Computed values

1. amorphous indium gallium zinc oxide with an atomic ratio of In:Ga:Zn = 1:2:1, O atom (neighbours Ga at 1.94 Å (which has 5 O), Zn at 2.02 Å (4 O), Ga at 2.03 Å (4 O), In at 2.31 Å (4 O); 1.83 Å from the defect) at an O vacancy with one H 3.8 Å away (charge 0; as H on metal; the missing O was bonded to 1 In and 2 Ga; the metals nearest to the vacant site are In at 1.5 Å, Ga at 1.8 Å, Zn at 2.3 Å, Ga at 2.8 Å and Zn at 3.7 Å): r2SCAN meta-GGA (remark: not checked against measurements; a learned potential made the glass; this form is never the stable one in HSE06) ¹⁷O isotropic hfcc -41.0 MHz, smallest-magnitude principal value of the ¹⁷O hyperfine tensor -27.3 MHz, ¹⁷O hyperfine principal value (intermediate in magnitude) -27.4 MHz, principal value of A(¹⁷O) with the largest magnitude -68.2 MHz
2. amorphous indium gallium zinc oxide with an atomic ratio of In:Ga:Zn = 1:1:4, O atom (neighbours Ga at 1.86 Å (which has 4 O), Ga at 1.87 Å (3 O), Zn at 2.00 Å (4 O); 3.33 Å from the defect) at an O vacancy holding one H (charge 0; as H on metal; the missing O was bonded to 1 Ga and 2 Zn; nearest metals Zn at 1.7 Å, Ga at 1.8 Å, Zn at 2.1 Å, Zn at 3.1 Å and Zn at 3.2 Å): r2SCAN meta-GGA (remark: not checked against measurements; a learned potential made the glass; it may ionize in a larger cell; this form is never the stable one in HSE06) ¹⁷O isotropic hfcc -61.2 MHz, smallest-magnitude principal value of the ¹⁷O hyperfine tensor -48.9 MHz, ¹⁷O hyperfine principal value (intermediate in magnitude) -49.2 MHz, principal value of A(¹⁷O) with the largest magnitude -85.5 MHz